{"formula": "tetragonal FeGa", "sg": "P4/mmm, tetragonal", "xc": "DFT (r2SCAN)", "energy lowering from the most stable collinear to a spiral spin structure [meV per magnetic atom]": 0.0, "magnitude of the spin-spiral wave vector q [° per nm]": 0, "deviation from collinearity of the nearest mutually rotated spins in the spin spiral [degrees]": 0.00, "relative reduction in the energy cost of a spin twist due to competing magnetic couplings [%]": 20}
{"formula": "Mn3Ru", "sg": "P4/mmm", "xc": "DFT (r2SCAN)", "shear modulus [GPa]": 77, "Young's modulus (Y) [GPa]": 194}
{"formula": "MgMoTeO6", "sg": "P21212", "xc": "hybrid DFT (HSE06)", "calculated energy band gap [eV]": 4.19}
{"formula": "Sr2ZnSeO6", "sg": "Fm-3m", "xc": "DFT (r2SCAN)", "total magnetic moment per atom [μB per atom]": 0.00}
{"formula": "orthorhombic CuZnAlSe₃", "sg": "C222₁, orthorhombic", "xc": "hybrid DFT (HSE06)", "calculated direct band gap [eV]": 2.20}
{"formula": "rhombohedral Ti₃MoFe₈", "sg": "R3m, rhombohedral", "xc": "DFT (r2SCAN)", "bulk elastic modulus [GPa]": 158}
{"formula": "chalcopyrite CuFeSe₂", "case": "(100)-oriented surface", "xc": "DFT (r2SCAN)", "surface formation energy [J/m^2]": 0.40}
{"formula": "orthorhombic CrGe₃", "sg": "Pmma, orthorhombic", "xc": "DFT (r2SCAN)", "E_f [eV/atom]": 0.07}
{"formula": "BaAlO2(O2)", "sg": "P-3m1", "xc": "DFT (r2SCAN)", "E_f [eV/atom]": -2.26}
{"formula": "trigonal TiWSn₂", "sg": "P3̄m1, trigonal", "xc": "DFT (r2SCAN)", "mean atomic volume [Å^3/atom]": 23.8}
{"formula": "orthorhombic NiTiSiO₅", "sg": "Pnma, orthorhombic", "xc": "r2SCAN+U", "E_f [eV/atom]": -2.73}
{"formula": "monoclinic Li₂Si₂O₅·10H₂O", "sg": "C2, monoclinic", "xc": "hybrid DFT (HSE06)", "calculated direct band gap [eV]": 6.95}
{"formula": "orthorhombic NiPd₈In₃", "sg": "Fmmm, orthorhombic", "xc": "DFT (r2SCAN)", "remark": "the magnetic order is undecided", "total magnetic moment per atom [μB per atom]": 0.00}
{"formula": "monoclinic GeMo₂O₇", "sg": "P2₁/c, monoclinic", "xc": "r2SCAN+rVV10", "total magnetic moment per atom [μB per atom]": 0.00}
{"formula": "monoclinic ZrRuP₂", "sg": "Cm, monoclinic", "xc": "r2SCAN+rVV10", "E_f [eV/atom]": -0.88}
{"formula": "cubic La₁₂CoNi₆", "sg": "Im3̄, cubic", "case": "j: 0.3, double counting: fixed, bands: pbesol, kelvin: 600", "xc": "PBEsol+DMFT at 600 K with J = 0.3 eV and a fixed double counting, paramagnetic", "charge gap of the paramagnetic DMFT solution [eV]": 0.0, "DFT+DMFT mass enhancement factor": 1.13, "γ_DMFT per f.u. [mJ/(mol K²)]": 45.6, "maximum persistent local magnetic moment along one axis in the paramagnetic state (DMFT) [μ_B]": 0.53, "largest unscreened (instantaneous) local moment along one axis within DMFT [μ_B]": 1.44}